Relaxed structures from a DFT study of one triplet O2 molecule in amorphous GeS2

They can include metastable forms, forms that only their symmetry keeps from distorting, and reference structures, such as a clean host or a free molecule. Many lattices were held, and may come from another functional. Learned potentials proposed many of the starting structures, and made any amorphous part.

A cell of the film with one added O2 (34 Ge, 2 O and 68 S atoms, net moment 2 μB), relaxed in r2SCAN+rVV10:
104
Lattice="14.6854 0.0583 -0.0755 0.0581 14.6414 -0.42 -0.0757 -0.42 13.9816" pbc="T T T"
Ge 13.6 11.764 -0.195
S 0.365 10.088 0.048
S 7.6 11.126 0.507
Ge 7.597 13.336 0.533
S 9.817 14.103 0.451
S 8.116 6.059 0.564
S 14.571 13.584 0.637
S 11.742 10.991 0.848
Ge 7.449 3.965 0.953
Ge 1.578 7.256 1.127
S 3.052 8.941 1.123
S 9.312 3.019 1.819
Ge 10.912 12.662 1.968
S 2.377 5.384 2.054
S 3.217 12.219 2.07
S 5.628 3.872 2.228
Ge 8.97 0.966 2.543
S 5.632 7.622 2.494
S 14.603 7.679 2.49
Ge 1.121 12.871 2.48
S 6.955 0.036 2.636
Ge 7.751 7.011 2.555
Ge 8.058 10.599 2.638
S 9.201 8.697 2.713
Ge 2.476 10.239 2.845
S 12.231 14.046 3.049
S 0.432 10.972 3.438
Ge 0.747 5.772 3.529
S 9.503 12.031 3.549
S 13.935 4.201 3.705
S 6.259 11.016 3.846
S 0.884 0.203 3.961
S 4.64 14.225 4.075
Ge 6.505 4.345 4.212
S 8.348 5.593 4.174
Ge 5.414 8.982 4.254
Ge 10.523 0.603 4.433
S 3.273 9.344 4.736
S 7.222 2.434 5.143
S 11.52 2.434 5.17
Ge 2.65 0.366 5.29
S 4.886 5.292 5.426
Ge 5.298 1.38 5.634
S 3.361 2.493 5.572
S 1.336 5.952 5.672
Ge 14.277 4.627 5.873
S 6.55 8.531 6.089
S 11.863 11.619 6.16
S 13.998 8.576 6.266
S 9.717 -0.111 6.387
S 10.275 8.296 6.409
S 12.409 5.422 6.769
Ge 6.161 6.451 6.831
Ge 12.225 9.463 6.837
S 2.23 14.129 6.854
S 0.19 2.697 6.979
Ge 11.314 1.304 7.119
S 8.152 5.619 7.402
S 4.844 11.67 7.363
S 13.202 0.174 7.534
S 5.904 0.605 7.616
S 8.673 11.108 7.733
Ge 4.306 13.834 7.668
Ge 12.537 12.824 7.859
S 3.14 10.944 8.247
Ge 9.609 9.159 8.315
S 14.567 12.04 8.502
S 10.515 2.628 8.692
Ge 11.893 4.406 8.698
S 5.324 6.628 8.895
Ge 0.625 3.37 9.054
S 2.196 4.974 9.168
S 11.661 9.611 9.157
Ge 7.51 6.365 9.391
Ge 9.213 12.367 9.447
S 11.073 13.568 9.396
S 7.474 13.765 9.603
S 10.737 5.968 9.703
Ge 12.706 7.339 9.758
S 4.106 14.023 9.897
S 5.116 2.9 10.03
S 8.341 8.355 9.966
S 1.493 1.571 10.057
S 13.568 4.137 10.153
Ge 3.566 11.888 10.25
S 0.561 9.045 10.403
Ge 0.104 11.23 10.656
Ge 3.329 3.988 10.819
S 5.359 10.762 11.009
S 8.013 5.015 11.086
Ge 6.897 12.345 11.213
S 8.909 11.38 11.459
Ge 6.114 4.043 11.645
S 12.949 11.854 11.715
S 1.886 12.097 11.709
S 1.909 2.567 11.814
S 12.404 7.78 12.087
S 4.385 5.321 12.287
Ge 14.497 8.304 12.304
O 10.779 3.42 12.392
S 6.302 13.703 12.903
S 1.05 6.439 12.963
S 6.814 2.475 13.093
O 11.212 4.314 13.109

A cell of the film with one added O2 (34 Ge, 2 O and 68 S atoms, net moment 2 μB), relaxed in r2SCAN+rVV10:
104
Lattice="14.6854 0.0583 -0.0755 0.0581 14.6414 -0.42 -0.0757 -0.42 13.9816" pbc="T T T"
Ge 13.588 11.75 -0.212
S 0.344 10.066 0.04
S 9.806 14.105 0.419
S 8.104 6.069 0.548
S 7.565 11.14 0.489
Ge 7.582 13.349 0.507
S 14.562 13.569 0.616
S 11.721 10.984 0.821
Ge 7.446 3.973 0.94
Ge 1.596 7.248 1.107
S 3.055 8.944 1.092
O 11.663 5.848 1.48
S 9.316 3.027 1.793
Ge 10.896 12.66 1.935
S 2.409 5.379 2.028
S 3.212 12.215 2.05
S 5.628 3.87 2.217
Ge 8.97 0.973 2.512
Ge 7.749 7.014 2.545
S 5.628 7.619 2.484
S 14.636 7.669 2.489
Ge 1.115 12.863 2.461
S 6.945 0.063 2.6
O 11.271 6.227 2.577
Ge 8.032 10.609 2.618
S 9.184 8.713 2.702
Ge 2.474 10.233 2.822
S 12.223 14.039 3.012
S 0.428 10.961 3.416
Ge 0.785 5.756 3.511
S 9.481 12.045 3.518
S 13.993 4.167 3.68
S 6.238 11.02 3.834
S 0.878 0.193 3.941
S 4.637 14.218 4.055
Ge 6.5 4.344 4.202
S 8.345 5.589 4.159
Ge 5.406 8.98 4.242
Ge 10.522 0.6 4.402
S 3.262 9.333 4.715
S 7.218 2.43 5.128
S 11.537 2.421 5.138
Ge 2.646 0.358 5.271
S 4.881 5.287 5.418
S 3.356 2.485 5.55
Ge 5.294 1.373 5.612
S 1.361 5.943 5.656
Ge 14.305 4.613 5.847
S 6.541 8.532 6.077
S 11.869 11.604 6.127
S 14.003 8.56 6.211
S 9.72 -0.118 6.356
S 10.282 8.274 6.376
S 12.431 5.414 6.727
Ge 6.157 6.45 6.819
Ge 12.231 9.444 6.793
S 2.226 14.123 6.836
S 0.203 2.684 6.961
Ge 11.324 1.29 7.087
S 4.84 11.662 7.343
S 8.149 5.612 7.379
S 13.207 0.155 7.51
S 5.894 0.603 7.599
S 8.681 11.083 7.704
Ge 4.301 13.826 7.651
Ge 12.537 12.804 7.834
S 3.138 10.934 8.228
Ge 9.624 9.137 8.286
S 14.564 12.014 8.481
S 10.525 2.621 8.651
Ge 11.906 4.396 8.652
S 5.332 6.629 8.887
Ge 0.638 3.369 9.03
S 2.197 4.987 9.142
S 11.677 9.591 9.118
Ge 7.52 6.355 9.373
Ge 9.21 12.345 9.419
S 11.069 13.548 9.365
S 7.47 13.74 9.565
S 10.743 5.952 9.656
Ge 12.712 7.32 9.736
S 8.36 8.341 9.944
S 4.103 14.01 9.88
S 1.515 1.581 10.044
S 5.113 2.909 10.014
S 13.571 4.126 10.12
Ge 3.564 11.875 10.233
S 0.558 9.026 10.395
Ge 0.099 11.212 10.639
Ge 3.332 4.011 10.799
S 5.356 10.75 10.995
S 8.024 5.005 11.069
Ge 6.895 12.335 11.188
S 8.906 11.369 11.438
Ge 6.116 4.051 11.626
S 12.942 11.836 11.695
S 1.881 12.082 11.691
S 1.915 2.591 11.798
S 12.392 7.756 12.064
S 4.395 5.346 12.26
Ge 14.484 8.285 12.293
S 6.299 13.708 12.864
S 1.04 6.422 12.951
S 6.793 2.483 13.084

A cell of the film with one added O2 (34 Ge, 2 O and 68 S atoms, net moment 2 μB), relaxed in r2SCAN+rVV10:
104
Lattice="14.6854 0.0583 -0.0755 0.0581 14.6414 -0.42 -0.0757 -0.42 13.9816" pbc="T T T"
Ge 13.598 11.767 -0.188
S 0.361 10.089 0.055
S 9.825 14.105 0.449
S 8.112 6.061 0.543
S 7.59 11.14 0.496
Ge 7.6 13.35 0.521
S 14.57 13.584 0.647
S 11.737 10.993 0.849
Ge 7.435 3.971 0.941
Ge 1.577 7.263 1.136
S 3.051 8.948 1.123
S 9.308 3.022 1.786
Ge 10.908 12.664 1.969
S 2.38 5.392 2.059
S 3.218 12.224 2.081
S 5.626 3.879 2.231
Ge 8.972 0.976 2.533
Ge 7.753 7.015 2.535
S 5.632 7.62 2.481
S 14.609 7.688 2.508
Ge 1.122 12.873 2.49
S 6.953 0.053 2.62
Ge 8.052 10.605 2.624
S 9.198 8.705 2.693
Ge 2.477 10.242 2.85
S 12.229 14.047 3.049
S 0.434 10.974 3.448
Ge 0.754 5.777 3.539
S 9.492 12.036 3.545
S 13.936 4.211 3.713
S 6.25 11.015 3.83
S 0.885 0.207 3.967
S 4.646 14.235 4.082
Ge 6.512 4.353 4.208
S 8.356 5.601 4.156
Ge 5.416 8.978 4.243
Ge 10.522 0.608 4.429
S 3.277 9.335 4.735
S 7.228 2.442 5.14
S 11.529 2.431 5.171
Ge 2.654 0.376 5.293
S 4.896 5.299 5.425
Ge 5.301 1.394 5.636
S 3.362 2.504 5.571
S 1.353 5.943 5.679
Ge 14.288 4.626 5.881
S 6.561 8.536 6.074
S 11.882 11.607 6.151
S 14.013 8.559 6.251
S 9.72 -0.115 6.381
S 10.29 8.283 6.399
S 12.43 5.429 6.79
Ge 6.175 6.458 6.825
Ge 12.241 9.448 6.826
S 2.236 14.144 6.861
S 0.195 2.693 6.984
Ge 11.321 1.293 7.117
S 8.165 5.618 7.388
S 4.851 11.683 7.359
S 13.21 0.165 7.529
S 5.905 0.625 7.622
S 8.69 11.092 7.725
Ge 4.312 13.847 7.672
Ge 12.55 12.811 7.853
S 3.149 10.955 8.243
Ge 9.628 9.145 8.307
S 14.578 12.03 8.504
S 10.515 2.619 8.682
Ge 11.901 4.39 8.704
S 5.345 6.634 8.89
Ge 0.629 3.372 9.058
S 11.68 9.595 9.147
S 2.173 5.005 9.165
Ge 7.53 6.356 9.382
Ge 9.223 12.356 9.437
S 11.084 13.556 9.385
S 7.482 13.751 9.577
S 10.743 5.949 9.711
Ge 12.71 7.322 9.775
S 4.117 14.027 9.902
S 5.097 2.926 10.018
S 8.363 8.342 9.962
S 1.528 1.589 10.062
S 13.564 4.101 10.167
Ge 3.573 11.892 10.251
S 0.555 9.042 10.415
Ge 0.107 11.229 10.663
Ge 3.322 4.029 10.812
S 5.366 10.766 11.013
S 8.023 4.992 11.073
Ge 6.908 12.348 11.201
S 8.919 11.381 11.454
Ge 6.103 4.062 11.632
S 12.953 11.863 11.721
S 1.893 12.095 11.711
S 1.918 2.601 11.817
O 9.78 1.139 12.083
S 12.392 7.785 12.097
O 10.646 1.986 12.259
S 4.392 5.37 12.262
Ge 14.487 8.304 12.315
S 6.324 13.721 12.88
S 1.037 6.439 12.976
S 6.75 2.486 13.094

A cell of the film with one added O2 (34 Ge, 2 O and 68 S atoms, net moment 2 μB), relaxed in r2SCAN+rVV10:
104
Lattice="14.6854 0.0583 -0.0755 0.0581 14.6414 -0.42 -0.0757 -0.42 13.9816" pbc="T T T"
Ge 13.605 11.705 -0.206
S 0.367 10.025 0.046
S 9.813 14.049 0.427
S 8.135 6.008 0.537
S 7.579 11.083 0.489
Ge 7.587 13.292 0.509
S 14.581 13.523 0.624
S 11.739 10.936 0.828
O 3.156 0.422 0.889
Ge 7.466 3.915 0.93
Ge 1.597 7.19 1.11
S 3.061 8.882 1.107
O 3.184 1.578 1.295
S 9.329 2.967 1.794
Ge 10.908 12.609 1.942
S 2.4 5.315 2.03
S 3.227 12.155 2.056
S 5.647 3.824 2.206
Ge 8.973 0.916 2.519
Ge 7.765 6.958 2.529
S 5.643 7.562 2.474
S 14.622 7.606 2.476
Ge 1.131 12.808 2.465
S 6.946 0.009 2.598
Ge 8.053 10.547 2.614
S 9.207 8.651 2.686
Ge 2.487 10.177 2.835
S 12.231 13.99 3.02
S 0.442 10.909 3.426
Ge 0.77 5.698 3.508
S 9.493 11.986 3.522
S 13.965 4.121 3.682
S 6.259 10.955 3.831
S 0.88 0.132 3.957
S 4.642 14.167 4.044
S 8.365 5.54 4.148
Ge 6.522 4.289 4.19
Ge 5.423 8.917 4.239
Ge 10.527 0.545 4.412
S 3.282 9.272 4.723
S 7.233 2.373 5.116
S 11.536 2.367 5.153
Ge 2.655 0.305 5.273
S 4.902 5.228 5.409
S 3.368 2.432 5.545
Ge 5.305 1.32 5.602
S 1.362 5.875 5.65
Ge 14.303 4.551 5.85
S 9.786 14.464 5.946
S 6.563 8.466 6.071
S 11.884 11.542 6.132
S 14.021 8.5 6.234
S 10.297 8.217 6.386
S 12.44 5.357 6.746
Ge 6.177 6.386 6.815
Ge 12.247 9.385 6.808
S 2.243 14.069 6.839
S 0.209 2.622 6.96
Ge 11.332 1.229 7.1
S 4.853 11.608 7.348
S 8.169 5.549 7.377
S 13.217 0.096 7.511
S 5.912 0.547 7.587
S 8.692 11.026 7.704
Ge 4.32 13.774 7.651
Ge 12.55 12.747 7.836
S 3.147 10.888 8.231
Ge 9.634 9.082 8.292
S 14.577 11.963 8.486
S 10.543 2.559 8.671
Ge 11.924 4.336 8.672
S 5.348 6.564 8.88
Ge 0.654 3.303 9.03
S 2.219 4.917 9.134
S 11.686 9.537 9.13
Ge 7.535 6.293 9.37
Ge 9.221 12.289 9.417
S 11.081 13.489 9.368
S 7.481 13.685 9.563
S 10.763 5.892 9.68
Ge 12.726 7.268 9.752
S 8.369 8.28 9.946
S 4.125 13.962 9.882
S 1.533 1.514 10.039
S 5.137 2.846 10.005
S 13.596 4.066 10.129
Ge 3.574 11.829 10.236
S 0.576 8.987 10.403
Ge 0.113 11.171 10.647
Ge 3.354 3.944 10.791
S 5.363 10.697 10.996
S 8.041 4.944 11.066
Ge 6.906 12.279 11.186
S 8.916 11.313 11.436
Ge 6.135 3.987 11.62
S 12.956 11.792 11.703
S 1.893 12.052 11.694
S 1.942 2.521 11.793
S 12.412 7.716 12.076
S 4.412 5.279 12.255
Ge 14.505 8.242 12.299
S 1.062 6.378 12.947
S 6.307 13.65 12.864
S 6.807 2.418 13.08

A cell of the film with one added O2 (34 Ge, 2 O and 68 S atoms, net moment 2 μB), relaxed in r2SCAN+rVV10:
104
Lattice="14.6854 0.0583 -0.0755 0.0581 14.6414 -0.42 -0.0757 -0.42 13.9816" pbc="T T T"
Ge 13.538 11.837 -0.185
S 0.301 10.162 0.073
S 7.531 11.246 0.53
Ge 7.544 13.454 0.547
S 9.771 14.201 0.464
S 8.078 6.141 0.603
S 14.506 13.662 0.642
S 11.668 11.07 0.844
Ge 7.413 4.049 0.993
Ge 1.538 7.35 1.157
S 2.998 9.045 1.154
S 9.28 3.121 1.866
Ge 10.851 12.74 1.975
S 2.342 5.479 2.082
S 3.148 12.314 2.093
S 5.585 3.961 2.258
S 5.567 7.703 2.528
S 14.57 7.776 2.527
Ge 1.051 12.964 2.495
S 6.911 0.165 2.642
Ge 8.941 1.061 2.565
Ge 7.689 7.1 2.585
S 9.128 8.798 2.722
Ge 7.986 10.7 2.658
Ge 2.41 10.337 2.878
S 12.185 14.107 3.059
S 0.364 11.069 3.465
Ge 0.711 5.864 3.556
S 9.439 12.127 3.562
S 13.891 4.3 3.715
S 6.187 11.107 3.869
S 0.82 0.302 3.965
S 4.582 14.337 4.043
Ge 6.452 4.438 4.247
S 8.291 5.692 4.21
Ge 5.349 9.07 4.282
Ge 10.491 0.673 4.453
S 3.209 9.434 4.765
S 7.167 2.527 5.177
S 11.504 2.495 5.186
Ge 2.593 0.449 5.288
S 4.828 5.377 5.462
Ge 5.24 1.465 5.641
S 3.298 2.571 5.619
S 1.303 6.02 5.699
Ge 14.232 4.71 5.885
S 6.484 8.619 6.12
S 11.832 11.683 6.16
S 13.963 8.636 6.253
S 9.687 -0.038 6.407
S 10.237 8.367 6.388
S 12.368 5.506 6.786
Ge 12.191 9.524 6.827
S 2.181 14.155 6.827
Ge 6.104 6.538 6.866
S 0.122 2.763 6.974
Ge 11.297 1.365 7.134
S 8.093 5.693 7.428
S 4.801 11.717 7.383
S 13.178 0.227 7.551
S 5.855 0.646 7.604
S 8.635 11.181 7.726
Ge 4.253 13.882 7.661
Ge 12.501 12.879 7.869
Ge 9.573 9.227 8.294
S 3.095 10.997 8.266
S 14.526 12.084 8.51
S 10.499 2.689 8.707
Ge 11.865 4.475 8.71
S 5.277 6.713 8.935
Ge 0.588 3.418 9.047
S 2.194 4.987 9.146
S 11.622 9.674 9.144
Ge 7.467 6.447 9.419
Ge 9.166 12.434 9.448
S 11.032 13.627 9.399
S 7.434 13.84 9.599
S 10.7 6.029 9.717
Ge 12.663 7.408 9.772
S 4.051 14.091 9.888
S 1.431 1.597 10.028
S 5.137 2.95 10.034
S 8.31 8.441 9.954
S 13.552 4.221 10.155
Ge 3.514 11.961 10.263
S 0.523 9.108 10.431
Ge 0.058 11.292 10.67
Ge 3.313 3.995 10.801
S 5.316 10.853 11.023
S 7.97 5.12 11.133
Ge 6.853 12.436 11.221
S 8.857 11.457 11.467
Ge 6.085 4.107 11.669
S 12.897 11.915 11.72
S 1.836 12.169 11.723
S 1.892 2.572 11.786
S 12.352 7.849 12.1
S 4.314 5.331 12.3
Ge 14.444 8.374 12.328
O 6.724 8.162 12.66
S 6.256 13.803 12.903
S 1.006 6.52 12.996
S 6.797 2.554 13.129
O 5.611 8.157 13.174

A cell of the film with one added O2 (34 Ge, 2 O and 68 S atoms, net moment 2 μB), relaxed in r2SCAN+rVV10:
104
Lattice="13.7177 0.3392 -0.3942 0.3244 13.7285 0.0822 -0.3886 0.0841 14.7193" pbc="T T T"
S 13.069 2.533 0.148
S 10.056 8.074 0.103
S 12.773 10.083 0.078
S 2.186 10.739 0.213
Ge 4.952 7.485 0.394
S 2.897 6.571 0.619
S 6.865 6.4 0.733
S 10.317 4.474 0.904
Ge 8.661 13.203 0.936
Ge 8.632 3.069 1.217
S 13.033 6.64 1.292
S 9.392 11.197 1.341
S 2.52 0.406 1.41
S 9.922 1.056 1.413
S 4.479 3.469 1.436
Ge 11.888 8.569 1.367
S 6.463 0.419 1.623
S 5.161 9.242 1.749
S 13.253 13.012 2.132
Ge 0.447 1.04 2.299
Ge 3.389 5.211 2.288
S 11.171 3.92 2.676
S 7.614 3.671 3.094
S 9.289 6.828 3.348
Ge 11.615 13.801 3.286
S 1.635 4.361 3.384
S 11.785 9.295 3.475
Ge 0.385 6.185 3.642
S 4.871 6.181 3.664
Ge 6.39 0.269 3.836
Ge 9.433 4.695 3.915
S 1.566 8.021 4.135
S 4.572 1.493 4.169
S 6.173 11.868 4.212
S 10.476 12.136 4.213
S 11.861 1.707 4.614
Ge 11.046 7.491 4.552
S 12.732 6.076 4.967
Ge 3.541 7.414 5.005
S 8.043 1.091 5.1
S 3.928 9.667 5.317
Ge 9.436 13.032 5.967
S 9.663 4.382 6.107
S 6.811 6.852 6.231
S 0.223 12.065 6.26
Ge 12.381 0.419 6.373
Ge 4.637 1.744 6.369
Ge 6.231 11.842 6.42
S 10.19 8.069 6.528
S 2.48 2.199 6.654
S 6.101 3.425 6.802
S 3.306 6.229 6.887
Ge 8.851 6.317 6.945
S 8.337 11.413 7.043
S 4.891 10.118 7.081
Ge 5.379 5.486 7.312
S 10.836 13.649 7.555
S 5.855 13.76 7.605
S 13.315 1.706 7.931
Ge 0.956 11.55 8.309
Ge 1.813 1.052 8.447
S 1.48 9.392 8.415
S 2.805 12.686 8.774
S 13.384 5.022 8.993
S 10.357 3.139 9.115
S 9.054 6.309 9.159
S 5.364 5.902 9.509
S 12.013 8.45 9.514
S 13.139 11.962 9.556
S 2.657 2.326 10.044
O 6.372 10.688 9.961
Ge 0.024 9.494 10.119
Ge 7.373 5.235 10.208
O 6.7 9.563 10.32
S 7.126 3.015 10.409
Ge 12.023 3.908 10.368
Ge 13.01 6.681 10.433
S 9.42 13.716 10.477
Ge 9.183 2.198 10.739
S 12.963 2.059 11.176
S 1.3 7.022 11.586
S 11.645 5.573 11.821
S 0.913 8.981 12.097
Ge 2.29 1.647 12.159
S 7.883 6.203 12.177
S 9.617 10.671 12.25
Ge 9.803 12.885 12.509
S 1.645 13.406 12.559
S 4.514 5.175 12.718
S 9.881 2.802 12.76
S 4.318 1.639 13.117
Ge 11.819 1.721 13.088
Ge 11.307 9.016 13.073
S 1.509 3.461 13.238
S 4.353 8.652 13.185
S 11.793 13.237 13.391
S 7.912 13.57 13.492
Ge 6.511 5.22 13.628
Ge 3.591 3.561 13.977
S 6.942 3.073 14.148
S 4.742 12.263 14.092
Ge 8.164 10.038 14.237
Ge 2.599 12.869 14.521
Ge 3.937 10.305 14.639

A cell of the film with one added O2 (34 Ge, 2 O and 68 S atoms, net moment 2 μB), relaxed in r2SCAN+rVV10:
104
Lattice="13.7177 0.3392 -0.3942 0.3244 13.7285 0.0822 -0.3886 0.0841 14.7193" pbc="T T T"
S 13.065 2.545 0.146
S 10.048 8.081 0.106
S 12.761 10.09 0.07
S 2.183 10.741 0.227
Ge 4.949 7.486 0.398
S 2.895 6.571 0.616
S 6.863 6.402 0.731
S 10.315 4.485 0.904
Ge 8.657 13.216 0.937
Ge 8.63 3.082 1.216
S 13.031 6.649 1.288
S 9.387 11.21 1.343
S 2.513 0.418 1.409
S 9.919 1.068 1.412
S 4.476 3.471 1.434
Ge 11.884 8.576 1.363
S 6.46 0.435 1.624
S 5.156 9.234 1.765
S 13.253 13.029 2.133
Ge 0.443 1.059 2.299
Ge 3.386 5.213 2.285
S 11.169 3.929 2.676
S 7.612 3.68 3.094
S 9.287 6.836 3.348
Ge 11.613 13.816 3.285
S 1.629 4.365 3.38
S 11.78 9.304 3.471
Ge 0.383 6.192 3.638
S 4.869 6.182 3.664
Ge 6.382 0.277 3.835
Ge 9.431 4.703 3.915
S 1.568 8.027 4.121
S 4.567 1.505 4.164
S 6.157 11.878 4.211
S 10.476 12.147 4.209
S 11.859 1.717 4.618
Ge 11.044 7.5 4.55
S 12.731 6.086 4.965
Ge 3.538 7.419 5.003
S 8.037 1.098 5.098
S 3.903 9.674 5.349
Ge 9.433 13.04 5.963
S 9.662 4.389 6.106
S 6.808 6.854 6.226
S 0.214 12.064 6.251
Ge 12.378 0.421 6.372
Ge 4.631 1.754 6.364
Ge 6.226 11.85 6.418
S 10.187 8.075 6.527
S 2.473 2.203 6.652
S 6.098 3.428 6.806
S 3.3 6.224 6.881
Ge 8.848 6.323 6.942
S 8.333 11.422 7.037
S 4.901 10.119 7.091
Ge 5.376 5.489 7.308
S 10.833 13.652 7.553
S 5.847 13.771 7.6
S 13.316 1.695 7.937
Ge 0.953 11.544 8.296
Ge 1.814 1.046 8.44
S 1.478 9.385 8.401
S 2.806 12.677 8.752
S 13.402 5.012 8.997
S 10.365 3.146 9.117
S 9.052 6.31 9.156
S 5.362 5.903 9.506
S 12.024 8.438 9.514
S 13.143 11.955 9.549
O 6.236 11.105 9.916
S 2.671 2.309 10.04
Ge 0.032 9.487 10.113
Ge 7.371 5.235 10.203
S 7.129 3.015 10.403
Ge 12.036 3.903 10.372
Ge 13.028 6.674 10.434
S 9.431 13.722 10.478
Ge 9.187 2.204 10.738
O 6.171 11.972 10.78
S 12.964 2.048 11.178
S 1.319 7.021 11.577
S 11.662 5.57 11.823
S 0.927 8.979 12.089
Ge 2.303 1.633 12.155
S 7.883 6.202 12.172
S 9.595 10.68 12.253
Ge 9.796 12.892 12.513
S 1.658 13.392 12.556
S 4.511 5.176 12.715
S 9.881 2.81 12.759
S 4.329 1.636 13.118
Ge 11.816 1.723 13.091
Ge 11.287 9.022 13.069
S 1.512 3.447 13.229
S 4.353 8.664 13.195
S 11.784 13.24 13.403
S 7.906 13.582 13.494
Ge 6.509 5.225 13.624
Ge 3.593 3.558 13.973
S 6.942 3.079 14.147
S 4.743 12.265 14.122
Ge 8.153 10.046 14.245
Ge 2.595 12.87 14.53
Ge 3.934 10.307 14.66

A cell of the film with one added O2 (34 Ge, 2 O and 68 S atoms, net moment 2 μB), relaxed in r2SCAN+rVV10:
104
Lattice="13.7177 0.3392 -0.3942 0.3244 13.7285 0.0822 -0.3886 0.0841 14.7193" pbc="T T T"
S 12.752 10.14 0.112
S 13.091 2.545 0.164
S 10.051 8.11 0.17
S 2.203 10.734 0.206
Ge 4.969 7.486 0.362
S 2.91 6.586 0.6
S 6.872 6.399 0.725
S 10.34 4.497 0.913
Ge 8.644 13.24 0.945
Ge 8.643 3.1 1.22
S 13.051 6.71 1.334
S 2.513 0.414 1.397
S 9.923 1.081 1.417
S 4.462 3.449 1.383
Ge 11.889 8.628 1.417
S 9.342 11.226 1.367
S 6.464 0.532 1.588
S 5.218 9.247 1.703
Ge 3.384 5.19 2.242
S 13.233 13.023 2.169
Ge 0.449 1.04 2.321
S 11.198 3.934 2.681
S 7.635 3.718 3.097
Ge 11.581 13.822 3.299
S 1.628 4.398 3.377
S 9.329 6.848 3.378
S 11.805 9.342 3.531
S 4.897 6.094 3.621
Ge 0.423 6.254 3.673
Ge 6.351 0.389 3.799
Ge 9.47 4.71 3.93
O 2.607 11.562 3.929
S 4.53 1.614 4.123
S 1.677 8.069 4.11
S 6.167 11.981 4.099
S 10.412 12.166 4.209
S 11.825 1.709 4.645
Ge 11.076 7.521 4.59
O 2.897 12.41 4.768
S 12.782 6.127 5
Ge 3.617 7.358 4.952
S 4.851 9.256 4.971
S 7.993 1.148 5.107
S 13.751 12.326 5.926
Ge 9.328 13.044 5.949
S 9.723 4.359 6.113
S 6.87 6.798 6.224
Ge 4.53 1.787 6.33
Ge 6.089 11.908 6.311
Ge 12.266 0.398 6.408
S 2.357 2.171 6.593
S 10.212 8.058 6.571
S 4.721 10.185 6.847
S 6.026 3.388 6.909
S 3.339 6.272 6.881
Ge 8.896 6.279 6.971
S 8.181 11.42 6.968
Ge 5.402 5.5 7.331
S 5.725 13.776 7.543
S 10.701 13.659 7.566
S 13.238 1.658 7.965
Ge 0.853 11.534 8.343
Ge 1.741 1.034 8.413
S 1.414 9.385 8.459
S 2.72 12.663 8.741
S 13.369 5.014 8.995
S 10.354 3.127 9.135
S 9.098 6.289 9.183
S 5.405 5.946 9.521
S 11.97 8.433 9.581
S 13.075 11.948 9.624
S 2.638 2.296 9.991
Ge 7.4 5.241 10.224
Ge -0.026 9.483 10.176
S 7.133 3.025 10.44
Ge 12.026 3.892 10.382
Ge 13.004 6.662 10.45
S 9.441 13.717 10.509
Ge 9.186 2.197 10.769
S 12.961 2.039 11.187
S 1.305 7.01 11.566
S 11.665 5.545 11.851
Ge 2.304 1.625 12.116
S 0.905 8.951 12.131
S 7.908 6.216 12.187
S 9.619 10.677 12.28
Ge 9.813 12.889 12.543
S 1.666 13.384 12.539
S 4.532 5.188 12.696
S 9.894 2.81 12.784
S 4.34 1.639 13.058
Ge 11.83 1.725 13.112
Ge 11.3 9.029 13.123
S 1.519 3.445 13.184
S 4.363 8.659 13.156
S 11.798 13.245 13.434
S 7.915 13.587 13.498
Ge 6.525 5.228 13.618
Ge 3.601 3.556 13.92
S 6.958 3.09 14.147
S 4.757 12.279 14.107
Ge 8.152 10.05 14.258
Ge 2.604 12.87 14.518
Ge 3.952 10.311 14.614

A cell of the film with one added O2 (34 Ge, 2 O and 68 S atoms, net moment 2 μB), relaxed in r2SCAN+rVV10:
104
Lattice="13.7177 0.3392 -0.3942 0.3244 13.7285 0.0822 -0.3886 0.0841 14.7193" pbc="T T T"
S 13.107 2.529 0.132
S 10.049 8.081 0.13
S 12.773 10.076 0.097
S 2.169 10.774 0.175
Ge 4.94 7.506 0.384
S 2.893 6.575 0.61
S 6.858 6.433 0.742
S 10.365 4.463 0.908
Ge 8.655 13.227 0.932
Ge 8.654 3.086 1.205
S 13.032 6.63 1.299
S 9.402 11.224 1.322
S 2.544 0.414 1.418
S 9.927 1.062 1.409
S 4.505 3.492 1.408
Ge 11.89 8.561 1.387
S 6.451 0.457 1.597
S 5.125 9.268 1.733
S 13.269 13.014 2.119
Ge 0.463 1.042 2.299
Ge 3.402 5.218 2.275
S 11.216 3.859 2.664
S 7.643 3.685 3.084
S 9.358 6.76 3.337
Ge 11.629 13.798 3.271
S 1.657 4.347 3.367
S 11.8 9.277 3.499
Ge 0.4 6.163 3.639
S 4.881 6.195 3.654
Ge 6.343 0.36 3.812
Ge 9.492 4.639 3.923
O 8.295 9.595 3.944
S 4.607 1.7 4.143
S 1.571 8.003 4.126
S 5.945 12.013 4.176
S 10.483 12.134 4.186
O 7.202 9.148 4.272
S 11.87 1.687 4.619
Ge 11.077 7.458 4.564
S 12.767 6.049 4.977
Ge 3.544 7.408 5.007
S 8.034 1.103 5.075
S 3.863 9.667 5.356
Ge 9.415 13.031 5.921
S 9.694 4.329 6.118
S 6.829 6.775 6.218
S 0.204 12.034 6.277
Ge 12.358 0.389 6.38
Ge 4.589 1.774 6.359
Ge 6.165 11.887 6.362
S 10.201 8.023 6.534
S 2.413 2.151 6.605
S 3.313 6.206 6.885
Ge 8.869 6.265 6.95
S 8.275 11.4 6.925
S 6.055 3.368 7.004
S 4.909 10.122 7.066
Ge 5.381 5.474 7.346
S 10.798 13.618 7.537
S 5.816 13.781 7.573
S 13.28 1.674 7.946
Ge 0.945 11.541 8.328
Ge 1.782 1.049 8.437
S 1.472 9.384 8.449
S 2.789 12.688 8.781
S 13.355 5.029 8.975
S 10.344 3.124 9.12
S 9.076 6.29 9.163
S 5.394 5.964 9.528
S 11.993 8.459 9.532
S 13.13 11.965 9.576
S 2.646 2.342 10.009
Ge 0.008 9.495 10.145
Ge 7.386 5.252 10.233
Ge 12.012 3.909 10.363
Ge 12.994 6.681 10.427
S 7.124 3.037 10.463
S 9.419 13.723 10.483
Ge 9.179 2.202 10.758
S 12.974 2.072 11.168
S 1.291 7.014 11.569
S 11.641 5.57 11.822
Ge 2.305 1.674 12.133
S 0.899 8.962 12.118
S 7.906 6.236 12.191
S 9.613 10.673 12.26
Ge 9.803 12.888 12.514
S 1.658 13.437 12.549
S 4.536 5.207 12.707
S 9.9 2.803 12.771
S 4.335 1.664 13.087
Ge 11.838 1.717 13.082
Ge 11.299 9.014 13.094
S 1.527 3.489 13.212
S 4.34 8.663 13.169
S 11.802 13.234 13.382
S 7.915 13.595 13.488
Ge 6.526 5.257 13.634
Ge 3.61 3.586 13.951
S 6.963 3.108 14.138
S 4.746 12.274 14.078
Ge 8.161 10.044 14.244
Ge 2.609 12.9 14.511
Ge 3.917 10.322 14.612
